Simulation summary

In2GaAlN4 [P2_1], Fe_Ga, 1 in 4
functional: PBE
total spin magnetic moment of the cell: 5 Bohr magnetons
max. atomic spin moment ms: 3.773 Bohr magnetons

B2S2Te [I4_1md], Ge_B, 1 in 12
functional: PBE+D3(BJ)
remark: doubtful: the moment doesn't fit the electron count, so bands are partly filled on this k-mesh
total spin magnetic moment of the cell: 0.844 Bohr magnetons
max. atomic spin moment ms: 0.172 Bohr magnetons

cubic La2O3 [Ia-3], neutral Va_La (site 2 of 2), 40-atom cell
functional: r2SCAN
total spin magnetic moment of the cell: 3 Bohr magnetons
max. atomic spin moment ms: 0.174 Bohr magnetons

InGaAl2P4 [P3m1], neutral Va_Ga, 32-atom cell
functional: PBEsol
remark: doubtful: the moment doesn't fit the electron count, so bands are partly filled on this k-mesh
total spin magnetic moment of the cell: 1.103 Bohr magnetons
max. atomic spin moment ms: 0.208 Bohr magnetons